First-principles data

Compound  Symmetry  Case  Theory  Remark  Result
monoclinic TaNbCo2  P21/m, No. 11  -  DFT-LDA  doubtful: it includes the strain energy of another functional's geometry  ΔHf -0.24 eV/atom
In3AlPSb3  Pmm2  neutral P interstitial, 32-atom cell, from the pure elements  r2SCAN+rVV10  doubtful: it includes the strain energy of another functional's geometry  defect formation enthalpy ΔHf 1.69 eV
MgZr6Sn  P-6m2  Hf substituting for Zr (site 1 of 2), 1 in 18  r2SCAN meta-GGA  -  energy of substitution 0.17 eV
Mg6SiO8  Fm-3m  neutral O vacancy (6-fold site), 60-atom cell, from the pure elements  DFT-LDA  doubtful: it includes the strain energy of another functional's geometry  defect formation enthalpy ΔHf 7.59 eV